Compound; Symmetry; System; lab value; Theory; Remark; Result
scheelite-type BaMoO4; I41/a; -; -; r2SCAN; -; "lattice dilation term of the bandgap temperature coefficient at 300 K 0.01 meV/K; implicit (lattice dilation) part of the zero-point bandgap correction -1 meV; ΔEg(300 K) from thermal expansion (incl. zero-point) 2 meV"
BiInTe₃; P2₁/m; -; -; HSE06 + SOC; -; "undoped Seebeck coefficient at 300 K -138 μV K⁻¹; undoped Seebeck coefficient at 600 K -104 μV K⁻¹; undoped Seebeck coefficient at 900 K -78 μV K⁻¹"
FeP₂O₆; C2/c; -; -; r2SCAN+U; "has imaginary modes; without LO-TO splitting"; maximum zone-center phonon frequency (no LO-TO splitting) 1321 1/cm
Ca₄OCl₆; P6₃mc; -; -; r2SCAN; -; "one-dimensional r.m.s. amplitude of vibration of calcium atoms at 298 K 0.119 Å; one-dimensional r.m.s. amplitude of vibration of oxygen atoms at 298 K 0.098 Å; one-dimensional r.m.s. amplitude of vibration of chlorine atoms at 298 K 0.124 Å"
NiRhNbO₆; P4₂nm; -; -; r2SCAN+U and HSE06; -; highest polar LO phonon frequency 798 1/cm
CuSn2As3; Cc; holes; -; r2SCAN + SOC; The undoped crystal's own electrons and holes change the coefficient by 10 μV/K or more up to 10¹⁹ per cm³ at 300 K, up to 10²⁰ at 600 K and up to 10²⁰ at 900 K, and the second set's often at heavier doping and lower temperature too. Those values, of which some even have their sign reversed, hang on the overlap, and on giving electrons and holes the same relaxation time. r2SCAN can close a real gap; "S at carrier concentration 1e+18 cm⁻³ and T = 600 K -66 μV K⁻¹; S at carrier concentration 1e+19 cm⁻³ and T = 600 K -43 μV K⁻¹; S at carrier concentration 1e+20 cm⁻³ and T = 600 K 102 μV K⁻¹; S at carrier concentration 1e+21 cm⁻³ and T = 600 K 64 μV K⁻¹"
Ba₅(BO₃)₃(CN); C222₁; -; -; r2SCAN; signs depend on the cell's orientation; "electrooptic constant r63 0.49 pm/V; electrooptic constant r52 0.18 pm/V; electrooptic constant r41 0.01 pm/V"
double perovskite Ba2ScNbO6; Fm-3m; -; -; r2SCAN; -; "one-dimensional r.m.s. amplitude of vibration of barium atoms at 0 K 0.036 Å; one-dimensional r.m.s. amplitude of vibration of scandium atoms at 0 K 0.039 Å; one-dimensional r.m.s. amplitude of vibration of niobium atoms at 0 K 0.030 Å; one-dimensional r.m.s. amplitude of vibration of oxygen atoms at 0 K 0.059 Å"
MgPdAgIn; F4̄3m; -; -; r2SCAN; -; "resistivity temperature coefficient α at 300 K 0.35 % per K; 77 K resistivity 1.3 μΩ·cm; ρ_wire (8 nm, 300 K, best of three axes) 18 μΩ·cm; 300 K current-weighted mean free path of conduction electrons 16 nm; Drude scattering time τ at 300 K 12 fs; electronic heat conductivity λe at 300 K by the Wiedemann–Franz–Lorenz law 120 W/m-K"
InGa₃N₄; Cm; -; -; r2SCAN; -; specific heat c at T = 300 K 0.385 J/g·K
SrHfWO6; P-31c; -; -; r2SCAN; -; "one-dimensional r.m.s. amplitude of vibration of strontium atoms at 0 K 0.043 Å; one-dimensional r.m.s. amplitude of vibration of hafnium atoms at 0 K 0.032 Å; one-dimensional r.m.s. amplitude of vibration of tungsten atoms at 0 K 0.030 Å; one-dimensional r.m.s. amplitude of vibration of oxygen atoms at 0 K 0.057 Å"
RbPt₂Se₃; R3̄m; free carriers (electrons); -; r2SCAN + SOC; The undoped crystal's own electrons and holes change the coefficient by 10 μV/K or more up to 10¹⁸ per cm³ at 900 K, and the second set's often at heavier doping and lower temperature too. Those values hang on the gap, and on giving electrons and holes the same relaxation time. r2SCAN usually makes a gap too narrow. HSE06 gives these bands a gap of 1.53 eV; "S at carrier concentration 1e+18 cm⁻³ and T = 300 K -483 μV K⁻¹; S at carrier concentration 1e+19 cm⁻³ and T = 300 K -288 μV K⁻¹; S at carrier concentration 1e+20 cm⁻³ and T = 300 K -118 μV K⁻¹; S at carrier concentration 1e+21 cm⁻³ and T = 300 K -31 μV K⁻¹"
BaSc₂F₈; C2/m; free carriers (electrons); -; r2SCAN + SOC; The electrons are so heavy that they may hop rather than move in bands, which the calculation assumes; "(S²σ/τ)_max at T = 300 K 12 ×10¹⁰ W/(m K² s); (S²σ/τ)_max at T = 600 K 20 ×10¹⁰ W/(m K² s); (S²σ/τ)_max at T = 900 K 22 ×10¹⁰ W/(m K² s)"
CuIn₃P₂S₂; P4̄m2; holes in the valence band; -; HSE06 + SOC; -; "S at carrier concentration 1e+18 cm⁻³ and T = 900 K 662 μV K⁻¹; S at carrier concentration 1e+19 cm⁻³ and T = 900 K 528 μV K⁻¹; S at carrier concentration 1e+20 cm⁻³ and T = 900 K 331 μV K⁻¹; S at carrier concentration 1e+21 cm⁻³ and T = 900 K 143 μV K⁻¹"
ullmannite-type IrSbSe; -; -; -; r2SCAN; signs depend on the cell's orientation; r41 (electronic contribution) 0.04 pm/V
KH₃F₄; R3̄c; free carriers (electrons); -; HSE06 + SOC; -; "S at carrier concentration 1e+18 cm⁻³ and T = 600 K -515 μV K⁻¹; S at carrier concentration 1e+19 cm⁻³ and T = 600 K -318 μV K⁻¹; S at carrier concentration 1e+20 cm⁻³ and T = 600 K -139 μV K⁻¹"
monoclinic WO3; P21/c; -; electronic permittivity 5 (300 K), refractive index 2.5 (single crystal, 298 K, mean of principal indices, modified Chaulnes method), size of the birefringence 0.42 (single crystal, 298 K, maximum birefringence, modified Chaulnes method); HSE06; -; "optical dielectric constant 4.89; optical index n 2.21; n_max − n_min 0.258; sub-bandgap reflectance 0.142; αel 7.23 Å³ per formula unit"
BaSr₃Co₄O₁₂; P1; -; -; r2SCAN+U; -; "average frequency weighted by the Ba partial VDOS 108 1/cm; average frequency weighted by the Sr partial VDOS 115 1/cm; average frequency weighted by the Co partial VDOS 351 1/cm; average frequency weighted by the O partial VDOS 423 1/cm"
GaBF₄; Pnma; -; -; r2SCAN; -; "one-dimensional r.m.s. amplitude of vibration of gallium atoms at 0 K 0.068 Å; one-dimensional r.m.s. amplitude of vibration of boron atoms at 0 K 0.067 Å; one-dimensional r.m.s. amplitude of vibration of fluorine atoms at 0 K 0.086 Å"
Sr₃Al₂N₄; Pnna; free carriers (electrons); -; r2SCAN + SOC; -; "S at carrier concentration 1e+18 cm⁻³ and T = 300 K -367 μV K⁻¹; S at carrier concentration 1e+19 cm⁻³ and T = 300 K -181 μV K⁻¹; S at carrier concentration 1e+20 cm⁻³ and T = 300 K -54 μV K⁻¹"
SrTiF6; Fm-3m; electrons; -; HSE06 + SOC; The electrons are so heavy that they may hop rather than move in bands, which the calculation assumes; "S at carrier concentration 1e+18 cm⁻³ and T = 300 K -828 μV K⁻¹; S at carrier concentration 1e+19 cm⁻³ and T = 300 K -630 μV K⁻¹; S at carrier concentration 1e+20 cm⁻³ and T = 300 K -431 μV K⁻¹; S at carrier concentration 1e+21 cm⁻³ and T = 300 K -232 μV K⁻¹"
Co3Sn2S2; R-3m; -; -; r2SCAN; -; "lattice vibrational free energy at 50 K 39 meV atom⁻¹; lattice vibrational free energy at 100 K 36 meV atom⁻¹; lattice vibrational free energy at 200 K 20 meV atom⁻¹; lattice vibrational free energy at 298 K -6 meV atom⁻¹; lattice vibrational free energy at 600 K -126 meV atom⁻¹; lattice vibrational free energy at 1000 K -345 meV atom⁻¹"
ZnGaAlTe2Se2; P1; -; -; r2SCAN+rVV10 and r2SCAN; signs depend on the cell's orientation; "piezoelectric modulus e31 0.01 C/m²; piezoelectric modulus e32 -0.01 C/m²; piezoelectric modulus e33 0.00 C/m²; piezoelectric modulus e34 0.01 C/m²; piezoelectric modulus e35 0.02 C/m²; piezoelectric modulus e36 -0.07 C/m²"
zeta-Ti₄N₃; -; -; -; r2SCAN; -; intrinsic resistivity at 300 K 40.0 μΩ·cm